Computed values

crystal & symmetry & case & method & remark & result \\
\hline
L12 Pu$_3$Ga & - & (311) surface plane, t$_{film}$ = 5.4 Å & PBEsol+SOC & not the ground state & density of states within about 0.2 eV of the Fermi energy 3.795 states/eV per atom; largest atomic spin magnetic moment 5.100 μB; max. abs. orbital moment on a single atom 2.476 μB \\
KNaPdS2 & Cmc21 & - & LDA & - & calculated band-gap energy 1.00 eV \\
zirconium tetrafluoride (ZrF$_4$) & - & neutral Zr vacancy in a sheet, 40-site supercell & PBEsol & - & E$_{vac}$ − E$_{CBM}$ 9.42 eV \\
Ti$_6$In$_2$N & No. 225 & (111) surface plane, t$_{film}$ = 14.3 Å & r2SCAN+SOC & - & density of states within about 0.2 eV of the Fermi energy 1.182 states/eV per atom \\